Computed values

| Crystal | System | Theory | Remark | Result |
|---|---|---|---|---|
| H₂O₂* → OOH* + H* on Cp-precovered Ir(111) (1.9 Cp/nm²) | in-plane cell area 1.61 nm² | RPBE//rev-vdW-DF2 | the layer has a lower arrangement that the search missed; the reactant is unbound in this method, so this means little | energy barrier for the surface reaction from the adsorbed initial state 0.37 eV |
| CH₃* dissociation to CH₂* and H* on the Mo(321) surface at a precoverage of 7.2 CH₃ nm⁻² | in-plane cell area 1.11 nm² | RPBE//rev-vdW-DF2 | the search may have missed a lower arrangement of the layer | energy barrier for the surface reaction from the adsorbed initial state 0.48 eV; reverse activation barrier from the separately adsorbed products 0.94 eV; transition-state destabilisation relative to the clean surface, both energies referenced to the gas (positive = less stable) 0.40 eV |
| adsorbed N₂O → adsorbed NO + adsorbed N on Ru(0001) bearing 1.9 adsorbed chd per nm² | 1.59 nm² cell, chd: 1,3-cyclohexadiene | r²SCAN+rVV10//rev-vdW-DF2 | the same calculation in rev-vdW-DF2 missed its lab check on clean surfaces' barriers | energy barrier for the surface reaction from the adsorbed initial state 0.30 eV; reverse activation barrier from the separately adsorbed products 2.18 eV; TS energy vs. gas-phase reactant -1.53 eV |
| Si₂H₆(a) → SiH₃SiH₂(a) + H(a) on Si-terminated TaSi₂(10-12) predosed to a coverage of 15.7 F atoms/nm² | in-plane cell area 1.53 nm² | optB88-vdW//rev-vdW-DF2 | the same calculation in rev-vdW-DF2 missed its lab check on clean surfaces' barriers; the surface itself rearranges; the layer rearranges into a lower form than its reference; it may split as it lands; the layer has a lower arrangement that the search missed; counts from the reactant's rearranged layer; the search may have missed a lower arrangement of the layer; may include a further rebuilding of the surface | energy barrier for the surface reaction from the adsorbed initial state 0.85 eV |
| CH₂C(CH₂)NC(CH₂)N(ads) → CH₂C(CH₂)N(ads) + CH₂CN(ads) on NiSi(010) (Ni–Si termination, axis order b < a < c) | - | r²SCAN+rVV10//rev-vdW-DF2 | the same calculation in rev-vdW-DF2 missed its lab check; the surface itself rearranges; the barrier may be too low, as DFT didn't follow the whole path | energy barrier for the surface reaction from the adsorbed initial state 0.55 eV |
| bond scission in adsorbed C₂H₆ to give 2 CH₃* on W(110) | - | r²SCAN+rVV10//rev-vdW-DF2 | the same calculation in rev-vdW-DF2 missed its lab check; only an estimate, as no saddle converged | energy barrier for the surface reaction from the adsorbed initial state 1.39 eV; TS energy vs. gas-phase reactant 1.07 eV |
| the reaction CH3CHCH2* → CH3CHCH* + H* on Al-terminated Ni2Al3(10-11) | - | optB88-vdW//rev-vdW-DF2 | the same calculation in rev-vdW-DF2 missed its lab check | energy barrier for the surface reaction from the adsorbed initial state 1.29 eV; TS energy vs. gas-phase reactant -0.35 eV |
| the reaction Pt(CH2)(CH3)2(Cp)* → Pt(CH3)2(Cp)* + CH2* on Pt(111) | - | rev-vdW-DF2 | this method missed its lab check; an adsorbate's ring lies on the surface, and has nearly left its metal | energy barrier for the surface reaction from the adsorbed initial state 0.25 eV |
| CHCCHCCHO* dissociation to CHCCHCCO* + H* at the (100) surface of rhodium | - | optB88-vdW//rev-vdW-DF2 | the same calculation in rev-vdW-DF2 missed its lab check | energy barrier for the surface reaction from the adsorbed initial state 0.89 eV |
| reaction SiH₄* → SiH₃* + H* on Si-terminated CoSi₂(111) precovered with 1.8 PF₃ per nm² | in-plane cell area 1.12 nm² | rev-vdW-DF2 | this method missed its lab check on clean surfaces' barriers | energy barrier for the surface reaction from the adsorbed initial state 0.54 eV; reverse activation barrier from the separately adsorbed products 1.39 eV; TS energy vs. gas-phase reactant 0.29 eV |
| surface decomposition of AlHCl* to AlCl* + H* on the Al termination of NiAl(100) | - | RPBE//rev-vdW-DF2 | - | energy barrier for the surface reaction from the adsorbed initial state 0.34 eV |
| decomposition Al(C₂H₅)₂* → Al(C₂H₅)* + C₂H₅* on CuAl(001) in its η2 phase (Al/Cu-terminated, axes b < c < a) | - | optB88-vdW//rev-vdW-DF2 | the same calculation in rev-vdW-DF2 missed its lab check | energy barrier for the surface reaction from the adsorbed initial state 0.26 eV |